Calculated properties

| Crystal | Space group | Case | Method | Remark | Result |
|---|---|---|---|---|---|
| PtRhGe | F$\bar{4}$3m, #216 | - | r²SCAN | - | volume 16 Å³/atom |
| layered perovskite NiK$_2$F$_4$ | - | - | r2SCAN+rVV10 | not the ground state | formation energy -2.8 eV/atom |
| PdIn | Pm-3m | Au substituting for Pd, 1 in 16 | r2SCAN-L | - | density of states within about 0.4 eV of the Fermi level 0.335 states/eV per atom |
| Ba2N2F | C2/c | - | BLYP | - | density of states within about 0.2 eV of the Fermi level 0.387 states/eV per atom |
| PbMgF$_6$ (11$\bar{2}$0) surface | R$\bar{3}$, #148 | 13.3 Å thick | LDA | - | electron affinity 7.0 eV |
| CdLaCsTe$_3$ | Cmcm, #63 | Br on the Te site (4-fold site), on 1 of 18 sublattice sites | r²SCAN | - | lattice constant a 4.716 Å; lattice constant b 16.98 Å; lattice constant c 12.24 Å; mean distance from the doped site to its 4 nearest neighbours 3.156 Å; change in volume per atom -0.559 % |
| CdAuCsSe$_2$ | C2/m, #12 | neutral Cs vacancy, vs. pure elements, 30 atoms/cell | GGA-PBEsol | - | formation energy 3.2 eV |
| GeO$_2$ (100) surface | Pna2$_1$, #33 | 5.2 Å thick | HSE | - | mean distance to the nearest neighbour 1.737 Å; distance between the film's outermost nuclei 2.961 Å; shortest distance between two atoms 1.720 Å |
| Hf2TiSnS8 | C2/m | sheet, 2 layers | optB88-vdW | - | ionization potential 6.8 eV |
| HfZr3WC5 | R3m | - | r²SCAN | - | density of states within about 0.4 eV of the Fermi level 0.212 states/eV per atom |
| SnCaF$_6$ | Fm$\bar{3}$m, #225 | - | LDA | - | calculated smallest direct gap 5.497 eV |
| NiRh$_4$Si$_2$ | R$\bar{3}$m, #166 | neutral Rh vacancy (5-fold site), 28-atom simulation cell | HSE | - | density of states within about 0.4 eV of the Fermi level 0.480 states/eV per atom |